Computed values

At the r2SCAN+U level, Sr2FeTeO6 (P-1) shows a Fe spin moment magnitude (with SOC) of 3.40 μ_B.
At the DFT-r2SCAN level, Ca2NiSn3 (Cm) shows a ρ × λ (worst axis) of 22.8 ×10⁻¹⁶ Ω m².
According to DFT-r2SCAN, Ba<sub>2</sub>ClO<sub>3</sub>Tb (P4/nmm) has an E(VB) − E(VB−1) of 0.00 eV.
According to DFT-r2SCAN, Pd<sub>2</sub>Pt<sub>5</sub>Zr (Fmmm) has a ρ × λ (worst axis) of 13.9 ×10⁻¹⁶ Ω m².
According to DFT-r2SCAN, Pt<sub>2</sub>Sc<sub>2</sub>Si<sub>3</sub> (Cmcm) has a formation enthalpy of -1.0 eV/atom.
At the DFT-r2SCAN level, Al<sub>2</sub>NbPt<sub>8</sub> (C2/m) shows a minimum platinum–aluminum bond distance d<sub>min</sub> of 2.55 Å and a minimum niobium–platinum bond distance d<sub>min</sub> of 2.69 Å.
According to r2SCAN with spin–orbit coupling, AsCdPSn (I2<sub>1</sub>2<sub>1</sub>2<sub>1</sub>) has an energy separation between the VBM and the split-off band of 0.20 eV, a valence-band spin-splitting energy of 2 meV, an α (VB spin splitting) of 0.18 eV Å and a conduction-electron spin splitting of 0.00 meV.
According to r2SCAN+U, NaMoSiO5 (C2/c) has a conduction-band effective mass of 1.50 m₀.
According to r2SCAN+rVV10, K<sub>2</sub>S<sub>6</sub>U<sub>2</sub>Zr (C2/m) has a magnetization of 0.23 T and a DOS spin polarization at E<sub>F</sub> of 100 %.
At the DFT-r2SCAN level, α-gadolinium metaborate shows an average gadolinium spin moment with its induced spin polarisation included of 7 μ_B.
At the r2SCAN+rVV10 level, Ca<sub>5</sub>P<sub>2</sub>Sb (I4/mcm) shows an EFG V<sub>zz</sub> (Sb) of -3.74 ×10²¹ V/m², an asymmetry parameter η of the Sb EFG tensor of 0.00, an abs(C<sub>Q</sub>) for Sb of 49.1 MHz, a frequency of the uppermost Sb NQR line of 14.7 MHz, an EFG V<sub>zz</sub> (P) of -1.78 ×10²¹ V/m² and an asymmetry parameter η of the P EFG tensor of 0.19.
At the r2SCAN+rVV10 level, O<sub>6</sub>P<sub>4</sub>S<sub>4</sub> (I-4c2) shows a ⟨q<sub>Bader</sub>⟩(P) of 3.32 e, a ⟨q<sub>Bader</sub>⟩(O) of -1.58 e and a ⟨q<sub>Bader</sub>⟩(S) of -0.95 e.